DFT results

## Sr₂SnO₄ (distrontium stannate) [P4₂/ncm, #138], scandium replacing strontium (Sc_{Sr}), on 1 of 8 sublattice sites
r²SCAN results
substitution energy: 0.7 eV

## Ca5Bi3 [P63/mcm], Cd substituting for Bi, 1 in 12
HSE06 results
density of states within about 0.4 eV of the Fermi level: 0.227 states/eV per atom

## As₃P₂SbSc₃Y₃ [Cm, #8]
WC results
density of states within about 0.4 eV of the Fermi level: 0.151 states/eV per atom

## Al₇Fe₅La [C2, #5], lead replacing aluminum (Pb_{Al}) (next to 7 Al, 6 Fe and 1 La), on 1 of 14 sublattice sites
PBEsol results
substitution energy: 1.4 eV

## Al₂In [P3̄m1, #164]
LDA results
volume: 19 Å³ per atom

## AgAu3Cu2Sn2 [Pm], neutral Sn vacancy (8-fold site), 32-atom cell, from the pure elements
PBEsol results
formation energy: 1.3 eV

## Au₃In₂Pd (100) [C2/m, #12], thickness t = 11.9 Å
PBEsol results
density of states within about 0.2 eV of the Fermi level: 0.329 states/eV per atom

## Bi₂GeS₂Te₂ [R3m, #160], two-dimensional structure, 2-layer-thick film
r²SCAN+rVV10 results
mean distance to the nearest neighbour: 2.871 Å
height between the outermost atoms: 24.25 Å
mean spacing of the layers: 13.64 Å